Calculated properties

intermetallic ScHfAu$_4$(110) surface (No. 123), 9.9 Å thick by GGA-PBEsol (remark: doubtful: the k-mesh, or the interpolation on it, may be too coarse) => DOS near E$_F$ (about ±0.2 eV) 0.568 states/eV per atom
TaGaOCl₄ (C2) by GGA-PBEsol => hole eff. mass (directional harmonic avg.) 0.758 m0
ordered InP$_{0.6}$Sb$_{0.4}$ (No. 5) by GGA-PBEsol (remark: without LO-TO splitting) => top zone-centre optical mode 317 cm⁻¹
intermetallic Ti$_4$Fe$_3$RuAl$_8$ (No. 215) by vdW-DF2 => TiRuAl$_2$–TiFeAl$_2$ mixing energy (F-43m endmembers as reference) 2.189 meV/atom
gallium aluminum arsenide (GaAl$_5$As$_6$) (No. 115), neutral antisite arsenic on the aluminum sublattice (AsAl) (site 1 of 3), 48-atom simulation cell by r²SCAN => median optical transition energy 4.605 eV
Ba4Zn4P2BiSbO2 (P1) by LDA (remark: doubtful: the gap is so narrow that the bands may be inverted) => hole eff. mass (directional harmonic avg.) 0.193 m0
scheelite-type NaReO$_4$(001) surface, 11.5 Å thick by HSE06@PBE => theoretical E$_g$^dir 5.166 eV
SrPb2O2BrCl (P-1) by rev-vdW-DF2 => SrPb$_2$O$_2$Cl$_2$–SrPb$_2$O$_2$Br$_2$ mixing energy (C2/m endmembers as reference) 1.904 meV/atom
intermetallic Rh$_3$Al$_4$(10-11) surface (No. 166), 10.7 Å thick by HISS => work function 4.1 eV
cesium sodium telluride (CsNaTe) (No. 129), (100) face, 10.5 Å thick by GGA-PBEsol => specific surface energy 0.3 J/m2
ZrFe2Al (Immm) by MACE-MPA-0 (machine-learned potential) => Hill shear modulus 80.74 GPa, Hill-averaged Young's modulus 201.4 GPa, second-order elastic constant C$_{11}$ 227.8 GPa, second-order elastic constant C$_{12}$ 85.10 GPa, second-order elastic constant C$_{44}$ 87.69 GPa, Hill-averaged Poisson ratio 0.247
Ga2Al2P3Sb (C2), neutral P-on-Al antisite, 32-atom cell, from the pure elements by TPSS (remark: doubtful: it includes the strain energy of another functional's geometry) => formation energy 2.7 eV